rocksalt calcium telluride(110) [Fm-3m], 11.1 Å film by PBE+D3(BJ) (remark: doubtful: it includes the strain energy of another functional's geometry) => specific surface energy 0.89 J/m2
NiAgAl2 [R-3m], (11-20) surface, 4.2 Å film by GGA-PBE (remark: doubtful: it includes the strain energy of another functional's geometry) => specific surface energy 1.27 J/m2
orthorhombic ZrNiSi2(100) [Pmn2_1], 3.9 Å film by SevenNet-l3i5 (machine-learned potential) => specific surface energy 1.46 J/m2
low quartz (silicon dioxide), (0001)-oriented surface, 9.2 Å film by SCAN (remark: doubtful: it includes the strain energy of another functional's geometry) => specific surface energy 2.53 J/m2; vs lab value: SiO2 (quartz, P3121): mean surface energy 0.78 J/m² (powder)
monoclinic GeSiO4(001) [P2/c], 7.0 Å film by RPBE (remark: doubtful: it includes the strain energy of another functional's geometry) => specific surface energy 0.93 J/m2
trigonal Au3In2Ga4(10-10) [P-3m1], 7.7 Å film by GGA-PBE (remark: doubtful: it includes the strain energy of another functional's geometry) => specific surface energy 0.69 J/m2
orthorhombic TiPdSi2(100) [Pmn2_1], 3.9 Å film by PET-OMat-S (machine-learned potential) => specific surface energy 1.22 J/m2
NiAs-type IrSn(10-10) [P6_3/mmc], 13.8 Å film by GGA-PBEsol => specific surface energy 1.37 J/m2
trigonal In2PSb(11-20) [P3m1], 6.7 Å film by PET-MAD-S 1.6 (machine-learned potential) => specific surface energy 0.47 J/m2
VNbN2 [P3m1], (11-20) surface, 4.7 Å film by GGA-PBE => specific surface energy 1.26 J/m2
orthorhombic Ta3B4(010) [Immm], 8.2 Å film by r²SCAN (remark: doubtful: it includes the strain energy of another functional's geometry) => specific surface energy 3.85 J/m2
monoclinic Ti2SiGe(010) [P2_1/m], 9.1 Å film by LDA (remark: doubtful: it includes the strain energy of another functional's geometry) => specific surface energy 2.05 J/m2